H in place of O in a stack of (001) monoclinic HfO2 between (001) TaN electrodes, d = 2.3 Å from the electrode's outermost plane, interface 1, 2 Hf + 1 Ta coordination, 7.5×10¹³ cm^-2 | DFT-HSE06 (remark: one site in one model; the defect moves or rebonds away from this site) | Bader electron transfer from the defect to the electrode: 0.76 | Bader charge on H: -0.60 e